{"compound": "the gas-phase ion-pair formation e⁻ + SnCl4(OMe2) → SnCl4⁻ + Me2O⁺ + e⁻", "method": "ωB97M-V//ωB97X-D3(BJ)", "remark": "not checked against measurements", "thermodynamic threshold (T = 0 K) [eV]": 7.70}
{"compound": "gas-phase DEA pathway from W(NH2)2 to the fragment anion NH2⁻ and its neutral counterpart W(NH2)", "method": "r²SCAN-D4//ωB97X-D3(BJ)", "remark": "not checked against measurements; a ground state's spin is unsure", "thermodynamic threshold (T = 0 K) [eV]": 3.67}
{"compound": "the gas-phase dissociative ionization e⁻ + CCl → C + Cl⁺ + 2 e⁻", "method": "ωB97M-V//ωB97X-D3(BJ)", "remark": "not checked against measurements", "thermodynamic threshold (T = 0 K) [eV]": 17.17}
{"compound": "appearance of F⁺ from gaseous TaF(NH2) under electron impact (co-products: Ta(NH2) + 2 e⁻)", "method": "B2GP-PLYP-D3(BJ)//ωB97X-D3(BJ)", "remark": "not checked against measurements; a ground state's spin is unsure; spin-contaminated", "thermodynamic threshold (T = 0 K) [eV]": 23.91}
{"compound": "non-resonant production of the N⁺/O⁻ ion pair by electron impact on gaseous NO", "method": "CCSD(T)//ωB97X-D3(BJ)", "remark": "not checked against measurements", "thermodynamic threshold (T = 0 K) [eV]": 19.46}
{"compound": "gas-phase electron-impact dissociative ionization e + SeCl(NH2) → Se(NH2)⁺ + Cl + 2e", "method": "r²SCAN-D4//ωB97X-D3(BJ)", "remark": "not checked against measurements", "thermodynamic threshold (T = 0 K) [eV]": 11.21}
{"compound": "gas-phase negative ion formation via e⁻ + CF3SO3H → CF3SO3 + H⁻", "system": "parent molecule: trifluoromethanesulfonic acid", "method": "CCSD(T)//ωB97X-D3(BJ)", "remark": "not checked against measurements", "thermodynamic threshold (T = 0 K) [eV]": 3.99}
{"compound": "RuClBr⁻ formation by electron attachment to gas-phase RuClBr2 with loss of a neutral bromine atom", "method": "ωB97M-V//ωB97X-D3(BJ)", "remark": "not checked against measurements", "thermodynamic threshold (T = 0 K) [eV]": -1.07}
{"compound": "gas-phase dissociative electron attachment e⁻ + Ga(SiMe3)Cl2 → Ga(SiMe3)Cl + Cl⁻", "method": "B2GP-PLYP-D3(BJ)//ωB97X-D3(BJ)", "remark": "not checked against measurements", "thermodynamic threshold (T = 0 K) [eV]": 0.80}
{"compound": "the gas-phase dissociative electron attachment e⁻ + FeO(OH) → Fe(OH) + O⁻", "method": "PBE0-D3(BJ)//ωB97X-D3(BJ)", "remark": "not checked against measurements; a ground state's spin is unsure", "thermodynamic threshold (T = 0 K) [eV]": 3.01}
{"compound": "gas-phase EI fragmentation pathway BH2(PH3) + e⁻ → [BH2]⁺ + PH3 + 2e⁻", "method": "ωB97M-V//ωB97X-D3(BJ)", "remark": "not checked against measurements", "thermodynamic threshold (T = 0 K) [eV]": 9.65}
{"compound": "dissociative attachment (e + TiBr → Ti + Br⁻, gas phase)", "method": "r²SCAN-D4//ωB97X-D3(BJ)", "remark": "not checked against measurements; a ground state's spin is unsure", "thermodynamic threshold (T = 0 K) [eV]": 1.21}
{"compound": "gas-phase electron-impact dissociative ionization e + SnCl4(OH2) → SnCl3(OH2)⁺ + Cl + 2e", "method": "ωB97M-V//ωB97X-D3(BJ)", "remark": "not checked against measurements", "thermodynamic threshold (T = 0 K) [eV]": 10.82}
{"compound": "gas-phase dissociative electron attachment e⁻ + AlMe2(nPr) → AlMe2⁻ + nPr", "method": "PBE0-D3(BJ)//ωB97X-D3(BJ)", "remark": "not checked against measurements", "thermodynamic threshold (T = 0 K) [eV]": 2.37}
{"compound": "the gas-phase dissociative ionization e⁻ + GeCl2(OMe) → GeCl2 + OCH3⁺ (rearranged) + 2 e⁻", "method": "CCSD(T)//ωB97X-D3(BJ)", "remark": "not checked against measurements", "thermodynamic threshold (T = 0 K) [eV]": 8.90}
{"compound": "the gas-phase dissociative ionization e⁻ + CFI → CF + I⁺ + 2 e⁻", "method": "CCSD(T)//ωB97X-D3(BJ)", "thermodynamic threshold (T = 0 K) [eV]": 12.16}
{"compound": "gas-phase dissociative electron attachment e⁻ + SeEtF → SeF + C2H5⁻", "method": "CCSD(T)//ωB97X-D3(BJ)", "remark": "not checked against measurements", "thermodynamic threshold (T = 0 K) [eV]": 2.92}
{"compound": "gas-phase negative ion formation via e⁻ + SnHF → SnF + H⁻", "method": "PBE0-D3(BJ)//ωB97X-D3(BJ)", "remark": "not checked against measurements", "thermodynamic threshold (T = 0 K) [eV]": 1.87}
{"compound": "TaF⁻ formation by electron attachment to gas-phase TaHF with loss of a neutral hydrogen atom", "method": "CCSD(T)//ωB97X-D3(BJ)", "remark": "not checked against measurements; a ground state's spin is unsure", "thermodynamic threshold (T = 0 K) [eV]": 2.08}
{"compound": "the gas-phase dissociative ionization e⁻ + Sb(SiMe3) → Sb⁺ + SiMe3 + 2 e⁻", "method": "ωB97M-V//ωB97X-D3(BJ)", "remark": "not checked against measurements; an atom's spin-orbit lowering may be too small", "thermodynamic threshold (T = 0 K) [eV]": 10.98}
{"compound": "the gas-phase ion-pair formation e⁻ + Fe(NO)2 → Fe(NO)⁺ + NO⁻ + e⁻", "method": "PBE0-D3(BJ)//ωB97X-D3(BJ)", "remark": "not checked against measurements", "thermodynamic threshold (T = 0 K) [eV]": 9.49}
{"compound": "gas-phase dissociative ionization e⁻ + Ru(CO)(CNMe) → Ru(CNMe) + CO⁺ + 2 e⁻", "system": "CNMe: methyl isocyanide", "method": "r²SCAN-D4//ωB97X-D3(BJ)", "remark": "not checked against measurements; a ground state's spin is unsure", "thermodynamic threshold (T = 0 K) [eV]": 16.13}
{"compound": "gas-phase negative ion formation via e⁻ + HfCl3(NH2) → HfCl2(NH2) + Cl⁻", "method": "r²SCAN-D4//ωB97X-D3(BJ)", "remark": "not checked against measurements", "thermodynamic threshold (T = 0 K) [eV]": 1.70}
{"compound": "gas-phase ion-pair formation e⁻ + CoCp(C2H4) → Co(C2H4)⁺ + Cp⁻ + e⁻", "method": "r²SCAN-D4//ωB97X-D3(BJ)", "remark": "not checked against measurements", "thermodynamic threshold (T = 0 K) [eV]": 8.69}
{"compound": "gas-phase negative ion formation via e⁻ + CH2F → CHF + H⁻", "method": "PBE0-D3(BJ)//ωB97X-D3(BJ)", "remark": "not checked against measurements", "thermodynamic threshold (T = 0 K) [eV]": 3.66}
{"compound": "the gas-phase dissociative ionization e⁻ + S(OH)(OEt) → S(OEt) + OH⁺ + 2 e⁻", "method": "r²SCAN-D4//ωB97X-D3(BJ)", "remark": "not checked against measurements", "thermodynamic threshold (T = 0 K) [eV]": 15.99}
{"compound": "gas-phase ion-pair formation e⁻ + MoO2Cl(OEt) → MoO2(OEt)⁺ + Cl⁻ + e⁻", "method": "ωB97M-V//ωB97X-D3(BJ)", "remark": "not checked against measurements", "thermodynamic threshold (T = 0 K) [eV]": 9.22}
{"compound": "cleavage of the AlH–vinyl bond upon electron attachment to the isolated molecule to give the AlH⁻ anion and C2H3", "method": "B2GP-PLYP-D3(BJ)//ωB97X-D3(BJ)", "remark": "not checked against measurements", "thermodynamic threshold (T = 0 K) [eV]": 2.27}
{"compound": "gas-phase dissociative ionization e⁻ + SiMeBr2 → SiMeBr + Br⁺ + 2 e⁻", "method": "PBE0-D3(BJ)//ωB97X-D3(BJ)", "remark": "not checked against measurements", "thermodynamic threshold (T = 0 K) [eV]": 14.61}
{"compound": "dissociative (e,2e) ionization of gas-phase Ga(NH2) to NH2⁺ and neutral Ga", "method": "CCSD(T)//ωB97X-D3(BJ)", "remark": "not checked against measurements", "thermodynamic threshold (T = 0 K) [eV]": 14.82}
{"compound": "gas-phase EI fragmentation pathway SiH(SiH3)2 + e⁻ → [SiH3SiH]⁺ + SiH3 + 2e⁻", "method": "r²SCAN-D4//ωB97X-D3(BJ)", "remark": "not checked against measurements", "thermodynamic threshold (T = 0 K) [eV]": 10.86}
{"compound": "gas-phase EI fragmentation SiH3(CF3) + e⁻ → [SiH2(CF3)]⁺ (rearrangement ion) + H + 2e⁻", "method": "r²SCAN-D4//ωB97X-D3(BJ)", "remark": "not checked against measurements", "thermodynamic threshold (T = 0 K) [eV]": 10.60}